Simulation summary

Cu (111), bare, inhibitor layer of hexafluoroacetylacetone (enol) (bound by Hhfac → C5HO2F6* + ½ H2), grafting density 0.7 molecules/nm², 1.48 nm² simulation cell
functional: r²SCAN+rVV10
mean length of the O-Cu bonds to the surface: 2.14 Å
mean Bader charge of a molecule's largest adsorbed fragment: -0.96 e
change in the cell's dipole moment from the uninhibited surface (positive if its positive end points outward): 0.17 e Å